DFT results

rev-vdW-DF2 predicts that BaSrV₂O₇ (C2, No. 5) (remark: doubtful: the cell and its end members may not have kept one structure) has an alloy formation enthalpy from the C2/m parent compounds Sr₂V₂O₇ and Ba₂V₂O₇ of -1.287 meV atom⁻¹.